DFT results

With rev-vdW-DF2, we obtain for HF(ads) on F-precovered Mo(110) with an F areal density of 7.1 × 10^14 cm⁻² (supercell area of 1.12 nm²) (remark: the layer rearranges into a higher form than its reference, and a lower one may exist; an adsorbed state may be short-lived) a nearest surface Mo distance from adsorbate F of 2.27 Å and a d_F–H of the adsorbed species of 1.00 Å.